Computed values

According to GGA-PBEsol, CuAg9 (110) in Pmmm (film 6.9 angstroms in thickness) has a surface energy γ of 1.03 J m-2. According to HSE06 hybrid DFT, Zn2AuPt3 (110) in P4/mmm (film 4.0 angstroms in thickness) (remark: doubtful: it includes the strain energy of another functional's geometry) has a surface energy γ of 1.57 J m-2. At the r2SCAN meta-GGA level, TiSe (110) in Pnma (film 6.0 angstroms in thickness) shows a surface energy γ of 1.11 J m-2. At the r2SCAN meta-GGA level, Nb9Ta2 (001) in C2/m (film 12.4 angstroms in thickness) shows a surface energy γ of 2.67 J m-2. At the r2SCAN meta-GGA level, ordered CoGa0.2Al0.8 (110) in P4/mmm (film 8.0 angstroms in thickness) shows a surface energy γ of 2.29 J m-2. According to rev-vdW-DF2, AlCuPt (11-20) in P-3m1 (film 8.5 angstroms in thickness) (remark: doubtful: it includes the strain energy of another functional's geometry) has a surface energy γ of 1.56 J m-2. According to HSE06 hybrid DFT, Ga3PdPt2Mg3 (10-10) in P-62m (film 6.0 angstroms in thickness) (remark: doubtful: it includes the strain energy of another functional's geometry) has a surface energy γ of 1.30 J m-2. At the GGA-PBEsol level, the (001) surface of ScPtGe in Pnma (14.8 Å film) shows a surface energy γ of 1.86 J m-2.